Task: estimate the r2SCAN meta-GGA result for the (10-10) surface of Y2ScGa6 (space group P6/mmm) (19.0 Å film).
Answer: work function 4.25 eV

Q: What does optB86b-vdW give for a (010) film of AlCu (about 8 Å thick (on the ordered crystal's own axes), with Ti for the outermost Al)?
A: The work function is 4.61 eV.

Task: estimate the r²SCAN+D3(BJ) result for a sheet of Nb2Se3 (space group P3m1) (1 layer) (remark: doubtful).
Answer: work function 5.28 eV

Q: What does DFT (PBEsol) give for the SrPtAgGa₂(100) surface (space group P4/nmm) (8.8-Å-thick slab)?
A: The work function is 3.66 eV.

Q: What does HSE06 hybrid DFT give for the (110) surface of BaMg (space group P4/mmm) (12.2 Å film)?
A: The work function is 2.47 eV.

Task: estimate the r2SCAN meta-GGA result for a (100) film of Au3SbBi2 (about 14 Å thick ({11-20} on the underlying hexagonal axes), with As for the outermost Bi).
Answer: work function 4.91 eV

Task: estimate the r²SCAN+rVV10 result for the TaPt₂Ni(100) surface (space group Pmmn) (4.4-Å-thick slab).
Answer: work function 5.19 eV

Task: estimate the DFT (PBEsol) result for the Ti₂Co₃Ga(10-10) surface (space group P-3m1) (7.1-Å-thick slab).
Answer: work function 4.15 eV